Computed values

HSE06 run on α-quartz SiO2, fluorine–aluminum defect pair (F_O–Al_Si), charge +1, spin 1/2, about C1 symmetry, nucleus: O with 2 Si at 1.60 to 1.62 Å, 5.03 Å from the atom with the most spin (remark: HSE06, which gave the structure, may spread the hole too far) finished: PAW-sphere p spin population of the atom = 0.016 electrons